Simulation summary

crystal  space group  system  method  remark  avg. 1NN radial relaxation around the defect (+ outward, − inward) [angstrom]  maximum host-atom displacement Δr_max [angstrom]
CuMn₂Se₄  #227  neutral manganese-on-copper antisite defect, 28-atom cell  r²SCAN  -  0.064  0.066
RbK₂Cu₃As₂  #166  neutral arsenic vacancy, 32-atom cell  r²SCAN  -  0.023  0.441
In2Ga5Sb7  R3m  neutral Sb vacancy (site 1 of 7), 42-atom cell  r²SCAN  -  -0.375  0.766
Cr₄InGeC₂  #187  neutral germanium vacancy, 32-atom cell  r²SCAN  -  0.004  0.087
TiMo6Al  C2/m  neutral Mo vacancy (next to 3 Al, 10 Mo and 1 Ti), 24-atom cell  r²SCAN  -  -0.013  0.047
Ba₂RhPdGa  #129  neutral palladium-on-gallium antisite defect, 30-atom cell  r²SCAN  -  -0.124  0.157
Hf₂TiVO₈  #47  neutral oxygen vacancy (next to 2 Hf and 1 V), 36-atom cell  r²SCAN  -  0.291  0.375
MgSc₂Al₉  #123  neutral scandium vacancy, 48-atom cell  r²SCAN  -  -0.077  0.082
LaIr₄B₄  #86  neutral boron vacancy, 36-atom cell  r²SCAN  -  0.014  0.231
ordered Cd₀.₇₅Zn₀.₂₅S₀.₂₅Se₀.₇₅  #38  neutral selenium vacancy (next to 2 Cd and 2 Zn), 32-atom cell  r²SCAN  -  -0.079  0.730
Ta4CN  C2/m  neutral C vacancy, 36-atom cell  r²SCAN  -  0.011  0.035
La₅In₂As  #140  neutral arsenic-on-indium antisite defect, 32-atom cell  r²SCAN  -  -0.119  0.345
Ti2ZnGa  P4/mmm  neutral Zn vacancy, 32-atom cell  r²SCAN  -  -0.016  0.055
Ti₄Nb₄Zn  #139  neutral niobium-on-titanium antisite defect, 27-atom cell  r²SCAN  -  0.006  0.054
TiNbZn₄  #216  neutral titanium-on-niobium antisite defect, 24-atom cell  r²SCAN  -  0.007  0.033
ordered Hf₀.₂₅Zr₀.₇₅Se₀.₂₅Te₁.₇₅  #6  neutral tellurium vacancy (site 5 of 7), 24-atom cell  r2SCAN+D3(BJ)  -  0.050  0.054
Cd₃Zn₃SeTe₅  #156  neutral cadmium-on-tellurium antisite defect (site 5 of 5), 36-atom cell  r²SCAN  -  -0.065  0.858
Ba₂CdBi₂  #36  neutral barium vacancy (7-fold site), 30-atom cell  r²SCAN  -  -0.102  0.516
Pd2AgCuIn  R3m  neutral Ag vacancy, 35-atom cell  r²SCAN  -  -0.058  0.161
Li₂MgCoF₆  #146  neutral fluorine vacancy (site 1 of 2), 40-atom cell  r²SCAN  doubtful: the cell's symmetry or starting geometry may have kept it from a lower structure  0.159  0.311
URuGa₅  #123  neutral ruthenium-on-gallium antisite defect (11-fold site), 28-atom cell  PBEsol  -  -0.044  0.095
Sc₂Pt₄ZnSi₃  #115  neutral zinc-on-silicon antisite defect (8-fold site), 30-atom cell  r²SCAN  -  0.043  0.115
Ga₅Al₇  #12  neutral gallium vacancy (next to 10 Al and 2 Ga), 36-atom cell  r²SCAN  -  -0.048  0.171
Cu2MnSiSe4  I-42m  neutral Cu vacancy, 32-atom cell  r²SCAN  -  -0.098  0.113
Zr2AuAg  P4/mmm  neutral Zr vacancy, 32-atom cell  r²SCAN  -  -0.044  0.175
LaGaOSe₂  #29  neutral oxygen vacancy, 40-atom cell  r²SCAN  -  0.204  0.636
Y₆Sb₂As₃Te  #2  neutral antimony-on-arsenic antisite defect (site 1 of 2), 36-atom cell  r²SCAN  -  0.100  0.113
Zn₃InFeO₆  #160  neutral oxygen vacancy (site 5 of 6), 33-atom cell  PBEsol  not the ground state  -0.108  0.244
ordered Hf₀.₅Ti₀.₅MoN  #6  neutral molybdenum vacancy (site 1 of 2), 24-atom cell  r²SCAN  -  0.117  0.160
PdCuGaO4  Imma  neutral Cu-on-Pd antisite, 28-atom cell  r²SCAN  -  0.004  0.059
ordered FeGa₀.₅Al₀.₅  #225  neutral aluminum vacancy, 32-atom cell  PBEsol  -  -0.191  0.191
La2Pt4AuSn3  P-4m2  neutral Pt vacancy (site 3 of 3), 30-atom cell  PBEsol  -  -0.069  0.211